Within r²SCAN, WSSe in Pmma, No. 51 is found to have a directionally averaged hole effective mass (harmonic mean) of 0.755 m_e.
Within PBEsol, PdRb₂F₃Br in Amm2, No. 38 (remark: doubtful) is found to have a directionally averaged hole effective mass (harmonic mean) of 2.458 m_e.
TaRb₃Se₃Te in Cmc2₁, No. 36 was studied in mTASK, where its directionally averaged hole effective mass (harmonic mean) equals 1.769 m_e.
Within r²SCAN, RaLi₂GeSe₄ in I4̄2m, No. 121 is found to have a directionally averaged hole effective mass (harmonic mean) of 0.854 m_e.
Within TASK, MgCa₂PAs in Cmc2₁, No. 36 is found to have a directionally averaged hole effective mass (harmonic mean) of 1.120 m_e.
Ti2SiO6 in Cc was studied in PBEsol (remark: doubtful), where its directionally averaged hole effective mass (harmonic mean) equals 2.538 m_e.
Li₂Na₃SbO₅ in Cm, No. 8 was studied in AM05 (remark: doubtful), where its directionally averaged hole effective mass (harmonic mean) equals 3.944 m_e.
ordered Ga₀.₇₅Al₀.₁₂₅In₀.₁₂₅As₀.₈₇₅Sb₀.₁₂₅ in Cm, No. 8 was studied in r²SCAN, where its directionally averaged hole effective mass (harmonic mean) equals 0.137 m_e and its energy relative to the composition-weighted average of Ga₆Al₂As₇Sb and Ga₆In₂As₇Sb in their Cm forms equals 2.316 meV atom⁻¹.
VYO₄ in I4₁/amd, No. 141 was studied in MS2, where its directionally averaged hole effective mass (harmonic mean) equals 4.156 m_e.
Within LDA, SnZrSe₄ in Cmc2₁, No. 36 is found to have a directionally averaged hole effective mass (harmonic mean) of 0.476 m_e.
Within r²SCAN, Li₂FrAs in Pmmn, No. 59 (remark: doubtful) is found to have a directionally averaged hole effective mass (harmonic mean) of 0.432 m_e.
Sc₂Mg₃SiO₈ in Cm, No. 8 was studied in PBEsol, where its directionally averaged hole effective mass (harmonic mean) equals 2.160 m_e.
Within MS2, ordered BaSn₀.₅Ge₀.₅O₃ in P2₁, No. 4 is found to have a directionally averaged hole effective mass (harmonic mean) of 3.749 m_e.
ordered Ta₀.₅Nb₀.₅N in Imm2, No. 44 was studied in r²SCAN+rVV10, where its directionally averaged hole effective mass (harmonic mean) equals 0.178 m_e.
Within r²SCAN+D3(BJ), ordered BiSbS₀.₅Te₂.₅ in P2/m, No. 10 is found to have a directionally averaged hole effective mass (harmonic mean) of 0.119 m_e.
Within r²SCAN, TaCuAg₂Te₄ in P4̄2m, No. 111 is found to have a directionally averaged hole effective mass (harmonic mean) of 0.594 m_e, a G_VRH of 13.56 GPa, a Young's modulus (Voigt–Reuss–Hill average) of 34.20 GPa, a C11 of 44.61 GPa, a C12 of 11.56 GPa and a C13 of 13.45 GPa.
Mo₃S₂Se₄ in Cm, No. 8 was studied in rVV10, where its directionally averaged hole effective mass (harmonic mean) equals 0.884 m_e.
TcSrO₃ in C2/m, No. 12 was studied in r²SCAN (remark: doubtful), where its directionally averaged hole effective mass (harmonic mean) equals 2.312 m_e.
Within PBEsol, ScAlTaNbO8 in Cm (remark: doubtful) is found to have a directionally averaged hole effective mass (harmonic mean) of 3.277 m_e.
Within PBEsol+D3(BJ), ordered GaSe₀.₇₅S₀.₂₅ in C2/m, No. 12 is found to have a directionally averaged hole effective mass (harmonic mean) of 0.297 m_e.
Within r²SCAN+D3(BJ)+SOC, SnZnCs₂Se₄ in I4̄2m, No. 121 is found to have a directionally averaged hole effective mass (harmonic mean) of 0.606 m_e.
Within WC, WU₃N₈ in Pm3̄m, No. 221 is found to have a directionally averaged hole effective mass (harmonic mean) of 1.468 m_e.
VSeSH in Pm, No. 6 was studied in r²SCAN+rVV10, where its directionally averaged hole effective mass (harmonic mean) equals 1.849 m_e and its median optical transition energy equals 3.583 eV.
CdSiSb₂ in I4̄2d, No. 122 was studied in r²SCAN, where its directionally averaged hole effective mass (harmonic mean) equals 0.091 m_e.